crystal & space group & case & theory & remark & result \\
\hline
YCr2O6 & P-31m & - & DFT-PBEsol & - & N(E) within ~0.2 eV of EF 0.361 states/eV per atom; spin polarisation near the Fermi level 100 %; max. atomic spin moment ms 1.400 Bohr magnetons \\
(11-20)-oriented Fe2Co3Pd3 surface & P3m1 & 4.0 Å thick film & DFT-PBEsol & - & N(E) within ~0.2 eV of EF 1.211 states/eV per atom; spin polarisation near the Fermi level -70.72 %; max. atomic spin moment ms 2.984 Bohr magnetons \\
(001)-oriented YScIr surface & Pnma & 8.6 Å thick film & DFT-r2SCAN & - & N(E) within ~0.2 eV of EF 0.888 states/eV per atom \\
(001)-oriented Cu2Al surface & Cmcm & 4.2 Å thick film & mBEEF & - & N(E) within ~0.2 eV of EF 0.473 states/eV per atom \\
(010)-oriented IrPdSi2 surface & Pmc2_1 & 6.1 Å thick film & DFT-r2SCAN & - & N(E) within ~0.2 eV of EF 0.277 states/eV per atom \\
Hf6ZnSn2 & - & film with its surfaces parallel to the (10-10) planes, thickness t ≈ 13 Å (ordered-cell indices) & DFT-PBEsol & doubtful: the average over energy may be far from the value at the Fermi level itself, and can even change the other way & N(E) within ~0.2 eV of EF 1.052 states/eV per atom \\
Au7Cu2 & P-62m & (10-10) surface, 13.3 Å film & vdW-DF-cx & - & N(E) within ~0.2 eV of EF 0.263 states/eV per atom \\
(110)-oriented BaCu4P2 surface & C2/m & 3.8 Å thick film & DFT (LDA) & - & N(E) within ~0.2 eV of EF 0.242 states/eV per atom \\
(010)-oriented Au2Ag6Sb surface & Immm & 4.3 Å thick film & HISS & - & N(E) within ~0.2 eV of EF 0.289 states/eV per atom \\
(010)-oriented HfZr3NbN5 surface & Imm2 & 4.5 Å thick film & DFT-PBEsol & - & N(E) within ~0.2 eV of EF 0.526 states/eV per atom \\
(100)-oriented Ba2CaReO6 surface & I4/m & 11.8 Å thick film & r²SCAN+SOC & - & N(E) within ~0.2 eV of EF 0.526 states/eV per atom \\
(100)-oriented Mn2Pt5Zn surface & Pbam & 10.9 Å thick film & DFT-HSE06 & - & N(E) within ~0.2 eV of EF 0.355 states/eV per atom; spin polarisation near the Fermi level -20.49 %; max. atomic spin moment ms 4.490 Bohr magnetons \\
(11-20)-oriented MoCo3Si5 surface & P3m1 & 3.8 Å thick film & DFT (LDA) & - & N(E) within ~0.2 eV of EF 0.630 states/eV per atom \\
RuRh3 & P4/mmm & - & SCAN+rVV10 & - & N(E) within ~0.2 eV of EF 1.144 states/eV per atom; ⟨vF⟩ 5.115 10⁵ m/s \\
Zr2Ge & P-62m & - & optB86b-vdW & - & N(E) within ~0.2 eV of EF 0.685 states/eV per atom \\
(100)-oriented NbW2 surface & Cmmm & 4.8 Å thick film & DFT-r2SCAN & - & N(E) within ~0.2 eV of EF 1.028 states/eV per atom \\